DFT results

* AgK2As (Cmcm): hybrid DFT (HSE06) calculated min. direct gap 1.97 eV, bandgap calculated with spin–orbit coupling (SOC) 1.81 eV
* YAlN2 (Pna21): DD-r²SCANH with spin-orbit coupling E_g^dir − E_g (DD-r2SCANH) 0.08 eV
* Mn4ThYGe4 (P4/mmm): DFT (r2SCAN) largest atomic magnetic moment 3.55 μB, saturation magnetisation μ_0M_s 0.00 T, magnitude of the spin polarisation P at the Fermi energy 0.00 %, energy of the lowest non-ferromagnetic order relative to the ferromagnetic state -95 meV per magnetic atom
* TcPd2 (Immm): DFT (r2SCAN) shear elastic modulus 95 GPa, E-modulus 244 GPa
* As16S17 (P1), sodium interstitial (Na_i): the study of a defect in DD-RSH-CAM (on r²SCAN+rVV10's structures) donor ionisation energy E_C − E_D calculated with DD-RSH-CAM 0.73 eV, defect acceptor ionization energy E_A − E_V from DD-RSH-CAM 2.29 eV, DD-RSH-CAM energy separation between the deepest defect level and the nearer of the VBM and CBM 0.73 eV
* Ag3BiTe4 (I-42m): r²SCAN+rVV10 shear elastic modulus 8 GPa, E-modulus 23 GPa
* La9Ni2In3 (P-3m1): DFT (r2SCAN) shear elastic modulus 18 GPa, E-modulus 45 GPa
* Y5Co2B6 (R-3m): r²SCAN+rVV10 net magnetization 0.00 μB/atom
* Rb2AgIn7 (P4mm): DFT (r2SCAN) calculated density 5.97 g/cm^3, energy relative to competing phases 33 meV/atom, cohesive energy per atom 2.30 eV atom⁻¹, total DOS at the Fermi energy 0.45 per eV per atom
* SnZnCa (P63/mmc), (10-13) face: DFT (r2SCAN) E_surf 0.85 J/m^2
* IrPrCl (R-3m): r²SCAN+rVV10 volume per atom 25.6 Å3/atom
* Nb8In7MgF48 (R-3): DFT (PBEsol) (remark: the magnetic order is undecided) largest atomic magnetic moment 0.08 μB, saturation magnetisation μ_0M_s 0.01 T, magnitude of the spin polarisation P at the Fermi energy 97 %
* vanadomalayaite (VCaSiO5): r²SCAN+U ΔE_f -3.06 eV atom⁻¹
* In2Ag2Te3S (C2): HSE06+D3 ΔE_f -0.34 eV atom⁻¹
* Sn8Ba3Li4 (C2/m): r²SCAN+rVV10 volume per atom 28.0 Å3/atom
* K2PtC2 (P-3m1): hybrid DFT (HSE06) calculated min. direct gap 1.68 eV